Computed values

ordered RbSnP₀.₅Sb₀.₅ [#156] by r²SCAN → lowest zone-centre optic mode frequency (negative when imaginary) 36.17 cm^-1
Ga5P4Sb [Imm2], +0.5% biaxial strain in the (100) plane by DD-r2SCANH → calculated smallest direct gap 1.489 eV
CaC2N2S2 [C2/c] by GGA-PBEsol → E_f -0.4 eV atom⁻¹
Ca2SnGeTe4 [P2/m] by GGA-PBEsol → harmonic mean of the directional hole effective masses 0.332 m_e, G_H 26.73 GPa, modulus of elasticity (Hill average) 66.86 GPa, ν (Hill average) 0.251, polycrystalline longitudinal elastic wave velocity v_l 3.868 km/s
YInSTe [R3m] by r²SCAN → E_f -1.4 eV atom⁻¹
HfW [#11] by GGA-PBEsol → DOS within ~0.2 eV of E_F 0.982 states/eV per atom, mean Fermi velocity ⟨v_F⟩ 3.756 10⁵ m/s, ħω_p (directional average) 5.419 eV, ρ_0λ averaged over transport directions 8.239 10⁻¹⁶ Ω m²
LaAuGa₆ [#123], under 5 GPa pressure by r2SCAN+SOC → cell volume per atom 19 Å³/atom
HfPt₇ [#225] by SCAN → E_f -0.6 eV atom⁻¹
CoGe₂ (cobalt digermanide) [#58] by GGA-PBEsol → lowest zone-centre optic mode frequency (negative when imaginary) 56.81 cm^-1
ilmenite cadmium metastannate [#148] by WC → calculated smallest direct gap 0.938 eV; vs measured: band gap = 3.07 eV (ilmenite)
W₂P₃ [#187] by PET-MAD-S 1.6 (machine-learned potential) → G_H 110.5 GPa, modulus of elasticity (Hill average) 277.4 GPa, second-order elastic constant C11 290.9 GPa, second-order elastic constant C12 76.70 GPa, second-order elastic constant C13 147.0 GPa, second-order elastic constant C33 462.8 GPa
BaNiPF [#129], under biaxial strain of -0.8% in the (001) plane by PET-MAD-S 1.6 (machine-learned potential) → cell volume per atom 19 Å³/atom
ordered SrAg₄Zn₀.₅Hg₀.₅ [#187] by GGA-PBEsol → cell volume per atom 21 Å³/atom
CdSb₂ [#98] by SG4 → lowest zone-centre optic mode frequency (negative when imaginary) 27.44 cm^-1
FeCo₂PdN [#123], [110], [001] shear strain component = +2.25% by r²SCAN → mean distance to the closest neighbouring atom 2.052 Å, smallest first-neighbour distance of nitrogen 1.884 Å, longest N bond length in the first coordination shell 1.944 Å
MgTi5Al2 [Cmmm] by EAM (force field) → K_0 79 GPa